[LC-ωPBE-D3(BJ)/SMD//B3LYP-D4 with no outer waters] aqueous conversion of [Ti(C4H5O4)(OH)3(H2O)] (distorted octahedral, singlet, ligand bound by 2 carboxyl O, protonated at carboxyl O) to [Ti(C4H4O4)(OH)2(H2O)] (trigonal bipyramidal, singlet, ligand bound by 2 carboxyl O), balanced by liquid water; ligand, in any protonation state: succinate (remark: not checked against measurements): ΔG°(25 °C) = 9.8 kJ/mol
[HSE06 (partly with r2SCAN force constants) + T-matrix and Boltzmann transport] cubic ZnSe, point defect Be_Zn, neutral, defect concentration 1 × 10²⁰ cm⁻³ (remark: the same calculation in r2SCAN missed its lab check; a lower structure may have been missed; this charge state may not be the stable one): average inverse phonon lifetime due to defects at 0.5 THz = 0.025 ns⁻¹, average inverse phonon lifetime due to defects at 1 THz = 0.56 ns⁻¹, average inverse phonon lifetime due to defects at 1.5 THz = 4.1 ns⁻¹, average inverse phonon lifetime due to defects at 2 THz = 18 ns⁻¹, average inverse phonon lifetime due to defects at 3 THz = 59 ns⁻¹
[ωB97M-V//ωB97X-D3(BJ)] gas-phase dissociation AlMe2(Me-amd)⁺ → AlMe(Me-amd)⁺ + CH3, Me-amd: N,N'-dimethylacetamidinato (remark: not checked against measurements): dissociation energy (T = 0 K) = 0.83 eV
[GGA-PBEsol] wurtzite AlN with Mg on 6.25% of the cation sites and W on 2.08% of the cation sites, stress-free, one quasi-random Al44Mg3WN48 cell (remark: the same calculation in r2SCAN+rVV10 missed its lab check): basal-plane high-frequency permittivity ε∞,11, 3 ∥ c = 4.73, ε∞,∥ = 5.06
[harmonic transition-state theory on rev-vdW-DF2] CH₃CH₂CH₂C* dissociation to CH₃CH₂CHC* + H* at the (111) surface of iridium (remark: this method missed its lab check on barriers): log10 k_fwd (s⁻¹) at 200 °C = 6.3, log10 k_fwd (s⁻¹) at 300 °C = 7.4, log10 k_fwd (s⁻¹) at 400 °C = 8.2, log₁₀(k_−1/s⁻¹), reverse step, per site with θ = 1 for each reacting adsorbate, T = 300 °C = 6.7
[detailed balance with unit sticking on r2SCAN+rVV10//rev-vdW-DF2] AlH2(CH2CHCH2) adsorbed on Al/Rh-terminated RhAl(110) (remark: the same calculation in rev-vdW-DF2 missed its lab check on binding energies): lg(k_des/s⁻¹) at T = 200 °C = -21.7, lg(k_des/s⁻¹) at T = 300 °C = -15.1, lg(k_des/s⁻¹) at T = 400 °C = -10.5
[CCSD(T)//ωB97X-D3(BJ)] F atom elimination from SeO₂F₂ upon gas-phase electron capture to leave the SeO₂F⁻ anion (remark: not checked against measurements): minimum energy thermochemically required for the reaction at 0 K = -0.91 eV
[ωB97X-D3(BJ)] gaseous GeH3(SH)⁺, doublet, cation of: (sulfanyl)germane: energy of zero-point vibrations = 0.874 eV, lowest harmonic frequency = 133 cm-1, highest harmonic frequency = 2690 cm-1
[HSE06-D3//r2SCAN+rVV10] AlEt3 adsorbed on Si(110), with one H on each top Si atom, molecular adsorption, coverage 0.80 nm⁻² (remark: not checked against measurements; counts from the monomer, though the vapour can be largely dimers): E_slab+ads − E_slab − E_ads,free = -0.74 eV
[GGA-PBEsol] rutile TiO2 with 1 Zr for Ti in 16 formula units, stress-free, space group Fmm2, the ideal rutile cell's axes a ≤ b, single domain at 0 K and fixed strain (remark: the same calculation in r2SCAN+rVV10 missed its lab check; a very soft mode makes the permittivity uncertain along one axis; functionals disagree over twofold along one direction; functionals disagree on whether it's polar; the cell is polar, so this may be a frozen ferroelectric's response; undoped rutile TiO2 comes out much too soft): lowest principal static dielectric constant = 458, second-largest principal static dielectric constant = 560, largest eigenvalue of the static dielectric tensor = 730
[rev-vdW-DF2] Mo(cyclo[C(CHCH₃)CHCHCHCHCH]) adsorbed on Mo(321) (remark: this method missed its lab check): formation energy E_f with respect to solid molybdenum and gaseous CH₄ and H₂ = 5.42 eV
[harmonic transition-state theory on r2SCAN+rVV10//rev-vdW-DF2] B2* ⟶ 2 B* on NiSi₂(111) with Si termination (remark: the same calculation in rev-vdW-DF2 missed its lab check on barriers): log10 k_fwd (s⁻¹) at 200 °C = -7.0, log10 k_fwd (s⁻¹) at 300 °C = -3.5, log10 k_fwd (s⁻¹) at 400 °C = -1.0, log₁₀(k_−1/s⁻¹), reverse step, per site with θ = 1 for each reacting adsorbate, T = 300 °C = 9.6